When YIr2In (No. 194) is calculated with DFT-LDA (remark: doubtful: the average over energy may be far from the value at the Fermi level itself, and can even change the other way), the density of states within about 0.2 eV of the Fermi level is 1.030 states/eV per atom.
Measurements on YbSe (Fm-3m) find an optical gap of 1.5 eV (optical absorption). We ran r2SCAN meta-GGA on YbSe (No. 221) and found that its computed band gap is 0.00 eV.
We ran r2SCAN+rVV10 on BaPbZn2O2S2 (P3m1) and found that its computed band gap is 2.56 eV.
We ran DFT (PBEsol) on MgCdHg2Te4 (I-42m) and found that its elastic constant C33 is 50.08 GPa, its elastic constant C44 is 18.51 GPa, its Poisson's ratio (Hill average) is 0.352, its longitudinal speed of sound in a polycrystal is 3.014 km/s, its transverse speed of sound in a polycrystal is 1.442 km/s and its elastic Debye temperature is 148.7 K.
When TaNbV2Cr2 (No. 44) is calculated with LAK (remark: doubtful: it includes the strain energy of another functional's geometry), the energy of formation is 0.06 eV per atom.
When Pb3CdTe4 (No. 166) (ε_biax = +2.4% in the (0001) plane) is calculated with PET-MAD-S 1.6 (machine-learned potential), the volume is 34.0 Å³ per atom.
When CdLaAu2Zn2 (No. 164) (+1.5% strain applied along the [11-20] axis) is calculated with r2SCAN meta-GGA, the density of states within about 0.2 eV of the Fermi level is 0.511 states/eV per atom, the energy relative to the unstrained cell is 1.487 meV/atom and the uniaxial stress, positive in tension is 1.486 GPa.
We ran PET-OMAD-S (machine-learned potential) on Li3Y3Pd2PtSi3 (Cc) and found that its transverse speed of sound in a polycrystal is 2.084 km/s and its elastic Debye temperature is 275.5 K.
When Al5Ga3P4As4 (No. 1) (-4.5% strain applied along the [100] axis) is calculated with DFT (PBEsol), the density of states within about 0.4 eV of the Fermi level is 0.240 states/eV per atom, the energy relative to the unstrained cell is 3.249 meV/atom and the uniaxial stress, positive in tension is -0.416 GPa.
When Zr6IrSb2 (No. 189) (ε_biax = -2.4% in the (0001) plane) is calculated with r2SCAN meta-GGA, the lattice constant a is 7.686 Å, the lattice constant c is 3.758 Å, the density is 8.491 g/cm³, the mean distance to the nearest neighbour is 2.842 Å, the shortest distance from Ir to its first shell of neighbours is 2.676 Å and the longest distance from Ir to its first shell of neighbours is 2.676 Å.
We ran DFT-LDA on PdPtSe2O6 (No. 2) (-2% strain applied along the [001] axis) and found that its mean electron mass is 1.48 electron masses.
We ran PBEsol+DMFT on PtFe4Ni3 (No. 5) (+1.5% strain applied along the [100] axis) and found that its largest lasting moment of a d shell in the paramagnet is 2.219 μB and its largest instantaneous moment of a d shell is 2.588 μB.